First-principles data

Formula; Symmetry; Method; Phonon-limited TCR at 300 K (r2SCAN, including any SOC correction) [% per K]
HfZr; P-6m2; Ziman's formula (on r²SCAN's electron-phonon coupling, with PBEsol's spin-orbit correction); 0.349